DFT results

amorphous Zr25Zn14Hf6Te55 oxide by r2SCAN with HSE06's shift (remark: a learned potential made the glass) -> calculated Tauc gap 3.94 eV, refractive index at 633 nm 2.107
As$_{50}$Se$_{28}$Te$_{17}$S$_{5}$ glass by r2SCAN+rVV10 (remark: a learned potential made the glass) -> density 4.665 g/cm³, Young's modulus 17.0 GPa, mean coordination 2.52, mean bond length 2.493 Å, formation energy 0.0310 eV/atom
In₂₁.₄Ga₁₁.₇Si₅.₈O₆₁.₂ glass by r2SCAN+rVV10 (remark: a learned potential made the glass) -> density 5.629 g/cm³, Young's modulus 97.6 GPa, mean coordination of the cations 5.03, mean bond length 2.015 Å, formation energy -2.04 eV/atom
SiCNO glass (atomic ratio Si:C:N:O = 39:41:13:7, density 2.547 g/cm³) by r2SCAN+rVV10 (remark: a learned potential made the glass) -> Young's modulus 199 GPa, mean coordination 3.42, mean bond length 1.804 Å, formation energy -0.199 eV/atom, pressure -4.9 GPa
Hf₁₄.₇Zr₁₀.₆Al₄.₈Si₄.₁O₆₅.₉ glass by r2SCAN+rVV10 (remark: a learned potential made the glass) -> density 6.640 g/cm³, Young's modulus 135 GPa, mean coordination of the cations 5.85, mean bond length 2.042 Å, formation energy -3.54 eV/atom
SiTe glass (atomic ratio Si:Te = 28:72) by r2SCAN+rVV10 (remark: a learned potential made the glass) -> density 4.546 g/cm³, Young's modulus 15.3 GPa, mean coordination 2.57, formation energy 0.0227 eV/atom
amorphous Hf45Y31Ta24 oxide by DFT (r2SCAN) (remark: a learned potential made the glass) -> static dielectric constant 20.6
amorphous Sb14Ge10Te76 by a learned potential -> density 5.775 g/cm³, number density 28.67 atoms/nm³, mean coordination 2.812
amorphous Al60Si27Ca13 oxide by r2SCAN with HSE06's shift (remark: a learned potential made the glass) -> calculated Tauc gap 5.93 eV, refractive index at 633 nm 1.619
non-crystalline CoCrB (atomic ratio Co:Cr:B = 83:5:12) by DFT (r2SCAN) (remark: a learned potential made the glass) -> density 8.449 g/cm³, mean coordination 12.3, mean bond length 2.456 Å, formation energy 0.0917 eV/atom
Ti₂₉.₆La₄.₄O₆₅.₉ glass by r2SCAN+rVV10 (remark: a learned potential made the glass) -> density 4.256 g/cm³, Young's modulus 109 GPa, mean coordination of the cations 5.90, mean bond length 2.039 Å, formation energy -3.38 eV/atom
ZrO$_{2}$-Ta$_{2}$O$_{5}$-SiO$_{2}$-Nb$_{2}$O$_{5}$ glass (molar ratio 68.3:16.2:12:3.6) by r2SCAN with HSE06's shift (remark: a learned potential made the glass) -> calculated Tauc gap 4.70 eV, refractive index at 633 nm 2.113